First-principles data

formula & case & method & remark & ¹⁷O NMR quadrupolar coupling parameter C_Q [MHz] & EFG asymmetry parameter η \\
\hline
amorphous InGaZnO4 of low density (5.24 g/cm³) & O atom (bonded to 2 Ga and 1 Zn; 3.08 Å from the defect) at an O vacancy holding one H (charge -1; as H on metal; the missing O was bonded to 2 In and 2 Zn; nearest metals In at 1.7 Å, Zn at 1.8 Å, In at 2.1 Å, Zn at 2.3 Å and Ga at 3.4 Å) & r2SCAN & such values missed their lab check; a learned potential made the glass; it may ionize in a larger cell; metals trap two of the electrons, and in HSE06 such forms are almost never as stable as charge +1 & 5.23 & 0.83 \\